SiClI3(ads) → SiI3(ads) + Cl(ads) on tetragonal MoSi2(110) (Mo/Si termination)
functional: rev-vdW-DF2
length of the breaking Cl-Si bond in the transition state: 3.60 Å
rigid-slab imaginary frequency at the first-order saddle point, given as a positive number: 23 cm^-1
net QTAIM charge on the adsorbate in the transition state: -0.87 e
E_ZPE(TS) − E_ZPE(IS): -0.01 eV

dissociation of adsorbed SiClI to adsorbed SiI and Cl on Sc/Si-terminated ScSi(010) (unit cell with c < a < b)
functional: rev-vdW-DF2
remark: the saddle is mainly another motion than the bond's breaking
length of the breaking Cl-Si bond in the transition state: 2.20 Å
rigid-slab imaginary frequency at the first-order saddle point, given as a positive number: 34 cm^-1
net QTAIM charge on the adsorbate in the transition state: -1.19 e
E_ZPE(TS) − E_ZPE(IS): 0.00 eV